Computed values

compound  symmetry  system  theory  remark  density of states within about 0.4 eV of the Fermi energy [states/eV per atom]
Ba3NiRu2Ir3Sb2As4  P1, triclinic  -  r2SCAN+rVV10  -  0.550
Y2Ni2Cu3  C2/m, monoclinic  Cu_Y⁰, 28-atom cell  HSE06  -  0.384
La2Rh2In  P4/mbm, tetragonal  -  rev-vdW-DF2  -  0.655
UOSe  P4/nmm  -  LDA+U+SOC  doubtful  0.040